Calculated properties

compound	symmetry	theory	calculated Eg^dir [eV]
orthorhombic K₂MnBr₂Cl₂	Immm	r2SCAN+U+rVV10	4.21
NpO2Cl2	Pnma	HSE06 hybrid DFT	2.70